Task: estimate the rev-vdW-DF2 result for the elementary step N(CH3)2* → CH3NCH2* + H* on the Si-terminated (110) surface of Mo3Si at a preadsorbed Si coverage of 11.8 nm⁻² (slab cell with a surface area of 1.35 nm²) (remark: not checked against measurements; the surface itself rearranges).
Answer: reaction energy at infinite separation of the adsorbed species 0.06 eV

Q: What does rev-vdW-DF2 give for the splitting of surface-bound Si3H8 into adsorbed SiH3SiH2SiH2 and one hydrogen adatom on the silicon-terminated (111) face of NiSi2 precovered with 15.6 nickel atoms per square nanometer (slab cell with a surface area of 1.15 nm²) (remark: not checked against measurements; an adsorbate has partly split; it may split as it lands; an adsorbed state may be short-lived)?
A: The reaction energy at infinite separation of the adsorbed species is -0.54 eV.

Q: What does optB88-vdW//rev-vdW-DF2 give for the reaction H2* → 2 H* on Al/Ni-terminated NiAl(110) precovered with 8.5 CH3 per nm² (0.94 nm² cell) (remark: not checked against measurements)?
A: The reaction energy at infinite separation of the adsorbed species is -0.27 eV.

Task: estimate the RPBE//rev-vdW-DF2 result for the reaction Ti(CH3CH(CH3)O)4* → Ti(CH3CH(CH2)O)(CH3CH(CH3)O)3* + H* on Si/Ti-terminated Ti5Si3(0001) (remark: this method puts whole depositions too far uphill; the program warned about an electronic state).
Answer: reaction energy at infinite separation of the adsorbed species -0.53 eV

Q: What does r2SCAN+rVV10 give for the reaction Si-O + HBr → Si-Br + H-O of one molecule with one Si-O bond in amorphous MgSiO3 (lowest found in a search over such bonds) (remark: this method missed its lab check on reaction energies; a learned potential made the glass; the search is unsure in glasses with a metal; the attacked bond doesn't fully break)?
A: The energy of the product minus that of the free molecule plus the empty glass is 0.47 eV.

Q: What does r2SCAN+rVV10 give for the ligand transfer O* + COF2 → O-COF* + F*, which hands F to a top Al atom (originally bonded to 3 O) on bare a-Al2O3 slab (1.11 nm² slab cell) (remark: not checked against measurements; a halogen has also taken the site of a surface O; one patch of a glass that a learned potential made)?
A: The ΔE_rxn (separated reactants → product, most favourable site found) is -3.26 eV.

Q: What does r2SCAN+rVV10//rev-vdW-DF2 give for iodine loss from adsorbed MoO2I (MoO2I* → MoO2* + I*) on the Mo/Si-terminated (110) slab of tetragonal MoSi2 (remark: this method puts whole depositions too far uphill)?
A: The reaction energy at infinite separation of the adsorbed species is 0.17 eV.

Task: estimate the PBE0-D3(BJ) on r2SCAN+rVV10 geometries result for the reaction P-O + CH3OH → P-OCH3 + H-O of one molecule with one P-O bond in BPSG (Si28B6P4O75 model, Si:B:P = 14:3:2) (one site chosen for a low-lying TS, bond length 1.56 Å, attacked P neighbors: 4 O, leaving O neighbors: 1 P + 1 Si, P–O–Si angle: 147°) (remark: the same calculation in r2SCAN+rVV10 missed its lab check on reaction energies; the glass is a bond-switching model).
Answer: energy of the product minus that of the free molecule plus the empty glass -0.59 eV

Q: What does HSE06-D3(BJ)//r2SCAN+rVV10 give for the etch step COF2(g) → COF (on 1 Cu and 1 O) + F (on 2 Cu), with the surface's Cu-Cu formed, and Cu-Cu, Cu-Cu, Cu-O and Cu-O parted (COF2 breaking its C-F bond) on bare Cu2O(111) (1.24 nm² cell) (remark: not checked against measurements; the reference surface relaxed to a lower form; the surface is metastable, as it has a lower form)?
A: The reaction energy from the separated reactants to the product is -1.44 eV.

Task: estimate the rev-vdW-DF2 result for decomposition of SiH3N(C(CH3)(NCH(CH3)2))(CH(CH3)2)* to iPr-amd* and SiH3* on the Ni/Si termination of NiSi(010) (b < a < c axis convention) (iPr-amd: N,N'-diisopropylacetamidinate) (remark: not checked against measurements; a lower, chelated state may have been missed; a pose with a barely broken bond is lower).
Answer: reaction energy at infinite separation of the adsorbed species -0.61 eV

Q: What does RPBE//rev-vdW-DF2 give for HCOOH* dissociation to COOH* and H* on the Rh(211) surface with 1.7 preadsorbed EtCp ligands per nm² (slab cell with a surface area of 1.78 nm²) (remark: not checked against measurements)?
A: The reaction energy at infinite separation of the adsorbed species is -0.68 eV.

Q: What does optB88-vdW//rev-vdW-DF2 give for the fragmentation of surface-bound Al(CH3CH(CH2)CH3)3Cl into Al(CH3CH(CH2)CH3)2Cl and CH3CH(CH2)CH3 adsorbates on the aluminum-terminated (10-11) face of Ni2Al3 (remark: this method puts whole depositions too far uphill)?
A: The reaction energy at infinite separation of the adsorbed species is -0.84 eV.